HSE06 hybrid DFT run on ordered CoBr₀.₅Cl₂.₅ (Amm2) (remark: doubtful: it includes the strain energy of another functional's geometry) finished: enthalpy of mixing ΔH_mix from the P63/mcm end members CoCl₃ and CoBr₃ = 0.416 meV atom⁻¹